First-principles data

MgZn3Se4 [P-43m], interstitial Al, an ordered alloy / DD-RSH-CAM / shortest Al–Se bond length, q = +3: 2.38 Å / shortest Al–Se bond length, q = -1: 2.41 Å